Cr<sub>2</sub>Ti<sub>3</sub>C<sub>2</sub>N<sub>3</sub> (R-3m), neutral V<sub>N</sub> defect (next to 3 Cr and 3 Ti), cell size N<sub>atoms</sub> = 40 / DFT-r2SCAN / density of states within about 0.4 eV of the Fermi level: 0.266 states/eV per atom / spin polarisation near the Fermi level: -12.48 % / net spin moment of the cell: 18.95 μB / largest spin moment on one atom: 2.369 μB
V4Rh4Co (I4/mmm), Pd substituting for Rh, 1 in 12 / DFT-PBEsol / density of states within about 0.4 eV of the Fermi level: 1.103 states/eV per atom
Al<sub>2</sub>CuTi<sub>2</sub> (Fmm2) / DFT-PBEsol / density of states within about 0.4 eV of the Fermi level: 0.710 states/eV per atom
TaS2 (R-3m), O substituting for S, 3.12% O / r²SCAN+D3(BJ) (remark: doubtful: a reported test of magnetic order or of stability may not show what is said of it) / density of states within about 0.4 eV of the Fermi level: 0.330 states/eV per atom